First-principles data

At the HSE level, KPH (P1) (remark: doubtful) shows a harmonic mean of the directional hole effective masses of 1.816 m_0.